Crystal; Space group; System; Theory; Result; measured
CrO3; Ama2; -; r²SCAN+U; energy of formation -1.49 eV/atom; formation enthalpy = -589.5 kJ/mol (298.15 K)
Cs3CoO3Br; P-1; -; r²SCAN+U; net moment 0.00 μB/atom; -
RbTaF6; Fm-3m; -; r²SCAN, of the electrons alone, at long wavelengths; "refractive index 1.287; birefringence 0.000"; -
Cs2Se; I4/mmm; -; HSE06; calculated least direct gap 1.92 eV; -
ZrTi2Sn; P42/mmc; ISPIN = 1; r2SCAN; "density 6.53 g/cm³; cohesive energy 4.87 eV/atom; states at Fermi level 1.612 per eV per atom"; -
Gd2S3; I-42d; -; r2SCAN; energy of formation -2.33 eV/atom; -
KCuHfTe3; Cmcm; -; r²SCAN+rVV10; volume 28.6 Å³/atom; -
Ba2CdAs2; Cmc21; -; r2SCAN; "density 5.42 g/cm³; energy above competing phases -70 meV/atom; cohesive energy 3.34 eV/atom"; -